{"compound": "TiMoGe2Si2", "space_group": "C2", "method": "GGA-PBE", "near-Fermi-level density of states (DOS, window half-width ≈ 0.2 eV) [states/eV per atom]": 0.450}
{"compound": "SnMnIn2Te4", "space_group": "No. 121", "system": "biaxially strained by -0.8% in the (001) plane", "method": "MACE-MPA-0 (machine-learned potential)", "V/N [Å^3/atom]": 32.4}
{"compound": "ordered CdS0.5Te0.5", "space_group": "No. 166", "method": "PET-OMAD-S (machine-learned potential)", "elastic modulus C44 [GPa]": 31.48, "Poisson's ratio (Voigt–Reuss–Hill average)": 0.338, "polycrystalline longitudinal sound velocity [km/s]": 3.708, "polycrystalline shear wave velocity [km/s]": 1.833, "elastic Debye temperature θ_D [K]": 214.6}
{"compound": "θ-aluminum(III) oxide", "method": "GLLB-SC", "calculated VBM–CBM gap [eV]": 8.26, "observed": "band gap = 7.4 eV (θ)"}
{"compound": "BaSc2ZrO6", "space_group": "I-42m", "method": "GGA-PBEsol", "calculated lowest direct band-gap energy E_dir [eV]": 2.995}
{"compound": "NiV3Si4", "space_group": "No. 146", "method": "GGA-PBEsol", "formation energy per atom [eV atom⁻¹]": -0.50}
{"compound": "ZrVN2", "space_group": "R-3m", "system": "at 6 GPa", "method": "GGA-PBEsol", "unit-cell edge length a [Å]": 3.068, "length of lattice vector c [Å]": 14.60, "volumetric mass density [g/cm³]": 7.124, "average nearest-neighbor distance [Å]": 2.121}
{"compound": "Ti2SiGe", "space_group": "Pmmm", "system": "+1.5% biaxial strain in the (001) plane", "method": "GGA-PBE", "remark": "doubtful", "strain-induced change in total energy [meV/atom]": 4.358}